DFT results

Si dangling bond (three O back bonds) near the interface of SiO₂ with the polar faces of 4H-SiC, 4.6 Å into the amorphous SiO2 from interface 1, the Si face, (0001), of 4H-SiC against SiO2, total charge 0, reaction: Si-Cl + H2O → Si-OH + HCl
functional: r2SCAN + harmonic transition-state theory
remark: one path at one site in one model; an end point may not be fully relaxed; a higher saddle may be missing; the path dips below its end; the products have a lower arrangement; only H's modes are counted, with one too many at the saddle; no tunnelling; not checked against measurements
k_r,H/k_r,D at 125 °C: 0.5
k_r,H/k_r,D at 400 °C: 0.7

oxygen vacancy near the a-HfO₂/a-SiO₂ interface, 2.0 Å into the amorphous HfO2 from interface 1, total charge 0, reaction: among the atoms of the O vacancy + H2, a step that breaks Hf-H, Hf-O, Hf-H, Hf-O, Hf-O and Hf-H and forms Hf-O, Hf-H, Hf-O, Hf-O, Hf-O, Hf-O, Hf-H, Hf-H and O-Si
functional: r2SCAN + harmonic transition-state theory
remark: one path at one site in one model; a more direct path may be much lower; may include a change elsewhere in the stack; a doubtful saddle; no saddle lies above both ends; only H's modes are counted; no tunnelling; not checked against measurements
k_r,H/k_r,D at 125 °C: 1.6
k_r,H/k_r,D at 400 °C: 1.2

Si dangling bond (backed by two O and one Ge) near the interface of SiO2 on Ge(001), 1.1 Å into the amorphous SiO2 from interface 2, total charge 0, reaction: Si• + H2O → Si-OH + H
functional: r2SCAN + harmonic transition-state theory
remark: one path at one site in one model; the released atom ends up bonded, not free; more than one step, with one saddle converged; only H's modes are counted; no tunnelling; not checked against measurements
k_r,H/k_r,D at 125 °C: 2.7
k_r,H/k_r,D at 400 °C: 1.9

Si₀.₇₅Ge₀.₂₅(001)/SiO₂ interface with Si₀.₇₅Ge₀.₂₅ pseudomorphically strained to Si, Si dangling bond (backed by two Si and one Ge, a model of the Pb1 centre) near the interface, 1.0 Å into the Si0.75Ge0.25 from interface 1, total charge -1, reaction: Si-H + H in a bond of the channel → bare Si + H2
functional: r2SCAN + harmonic transition-state theory
remark: one path at one site in one model; the bonds that change differ from those named; the products have a lower arrangement; only H's modes are counted; no tunnelling; the same calculation in HSE06 missed its lab check
k_r,H/k_r,D at 125 °C: 3.4
k_r,H/k_r,D at 400 °C: 2.5

a regular O atom near the interface of amorphous Al2O3 on amorphous InGaZnO4, 0.4 Å into the amorphous Al2O3 from interface 2, total charge +1, reaction: O-H → H on another O, sought towards the channel's middle
functional: r2SCAN + harmonic transition-state theory
remark: one path at one site in one model; only H's modes are counted, with one too many at the saddle; no tunnelling; not checked against measurements
k_r,H/k_r,D at 125 °C: 2.6
k_r,H/k_r,D at 400 °C: 1.7

near-interface N vacancy in Al₂O₃/Al₀.₂₅Ga₀.₇₅N(0001), 1.5 Å into the Al0.25Ga0.75N from interface 1, the Ga face, (0001), of Al0.25Ga0.75N against Al2O3, total charge +1, reaction: the N vacancy + H2 → 2 H on its cations
functional: r2SCAN + harmonic transition-state theory
remark: one path at one site in one model; the H2 is bound to the site; only H's modes are counted, with one too many at the saddle; no tunnelling; not checked against measurements
k_r,H/k_r,D at 125 °C: 0.7
k_r,H/k_r,D at 400 °C: 0.8

O vacancy near the interface of La-doped HfO2/SiO2 on Si(001), 4.8 Å into the amorphous HfO2 from interface 2, the first interface of SiO2 with HfO2, total charge +1, reaction: H in the O vacancy → the vacancy + H on a nearby anion
functional: r2SCAN + harmonic transition-state theory
remark: one path at one site in one model; the products have a lower arrangement; only H's modes are counted; no tunnelling; not checked against measurements
k_r,H/k_r,D at 125 °C: 4.9
k_r,H/k_r,D at 400 °C: 2.7

Si₄O₅N₂ on (001) silicon, Si dangling bond (backed by three Si, a centre of the Pb family) near the interface, 0.9 Å into the Si from interface 1, total charge +1, reaction: Si-H → bare Si + H in a nearby bond
functional: r2SCAN + harmonic transition-state theory
remark: one path at one site in one model; the products have a lower arrangement; only H's modes are counted; no tunnelling; the same calculation in HSE06 missed its lab check
k_r,H/k_r,D at 125 °C: 1.8
k_r,H/k_r,D at 400 °C: 1.6

near-interfacial nitrogen vacancy in the Si₃N₄/Si(001) system, 0.3 Å into the amorphous Si3N4 from interface 1, total charge +1, reaction: among the atoms of the N vacancy + H2, a step that breaks H-H and forms Si-H, Si-N and Si-H
functional: r2SCAN + harmonic transition-state theory
remark: one path at one site in one model; a more direct path may be much lower; only H's modes are counted; no tunnelling; not checked against measurements
k_r,H/k_r,D at 125 °C: 1.8
k_r,H/k_r,D at 400 °C: 1.4

oxygen vacancy near the a-Al₂O₃/a-In₃GaZn₂O₈ interface, 0.6 Å into the amorphous In3GaZn2O8 from interface 2, total charge +1, reaction: H in the O vacancy → the vacancy + H on a nearby anion
functional: r2SCAN + harmonic transition-state theory
remark: one path at one site in one model; the products have a lower arrangement; only H's modes are counted; no tunnelling; not checked against measurements
k_r,H/k_r,D at 125 °C: 4.9
k_r,H/k_r,D at 400 °C: 2.6

gallium dangling bond back-bonded to three nitrogen atoms near the interface of Al₂SiO₅ with the (0001) surface of GaN, 0.9 Å into the GaN from interface 1, the Ga face, (0001), of GaN against Al2SiO5, total charge +1, reaction: Ga-H + H on an anion → bare Ga + H2
functional: r2SCAN + harmonic transition-state theory
remark: one path at one site in one model; only H's modes are counted, with one too many at the saddle; no tunnelling; not checked against measurements
k_r,H/k_r,D at 125 °C: 1.3
k_r,H/k_r,D at 400 °C: 1.3

SiO₂ on (001) silicon, Si dangling bond (backed by three Si, a model of the Pb1 centre) near the interface, 0.6 Å into the Si from interface 2, total charge +1, reaction: Si-H → bare Si + H in a nearby bond
functional: r2SCAN + harmonic transition-state theory
remark: one path at one site in one model; only H's modes are counted; no tunnelling; the same calculation in HSE06 missed its lab check
k_r,H/k_r,D at 125 °C: 1.9
k_r,H/k_r,D at 400 °C: 1.6

near-interface N vacancy in Al₂O₃/GaN(0001), 4.1 Å into the GaN from interface 1, the Ga face, (0001), of GaN against Al2O3, total charge +2, reaction: H in the N vacancy → the vacancy + H on a nearby anion
functional: r2SCAN + harmonic transition-state theory
remark: one path at one site in one model; the products have a lower arrangement; only H's modes are counted; no tunnelling; not checked against measurements
k_r,H/k_r,D at 125 °C: 4.2
k_r,H/k_r,D at 400 °C: 2.4

Ga dangling bond with two As and one O back-bond near the Al₂O₃/Ga-terminated GaAs(001) interface, 0.8 Å into the GaAs from interface 1, the upper cation-terminated (001) face of GaAs against Al2O3, total charge +1, reaction: Ga-H → bare Ga + H in a nearby bond
functional: r2SCAN + harmonic transition-state theory
remark: one path at one site in one model; the bonds that change differ from those named; the products have a lower arrangement; only H's modes are counted, with one too many at the saddle; no tunnelling; not checked against measurements
k_r,H/k_r,D at 125 °C: 1.1
k_r,H/k_r,D at 400 °C: 1.0

oxygen vacancy near the a-ZrO₂/a-Al₂O₃ interface, 1.9 Å into the amorphous Al2O3 from interface 1, total charge +1, reaction: H in the O vacancy → the vacancy + H on a nearby anion
functional: r2SCAN + harmonic transition-state theory
remark: one path at one site in one model; the products have a lower arrangement; only H's modes are counted; no tunnelling; not checked against measurements
k_r,H/k_r,D at 125 °C: 3.9
k_r,H/k_r,D at 400 °C: 2.3

near-interface regular oxygen atom, a-Al₂O₃ on a-InGa₃Zn₂O₈, 4.0 Å into the amorphous InGa3Zn2O8 from interface 1, total charge +1, reaction: O-H → H on another O, sought towards the channel's middle
functional: r2SCAN + harmonic transition-state theory
remark: one path at one site in one model; the products have a lower arrangement; only H's modes are counted, with one too many at the saddle; no tunnelling; not checked against measurements
k_r,H/k_r,D at 125 °C: 0.9
k_r,H/k_r,D at 400 °C: 0.9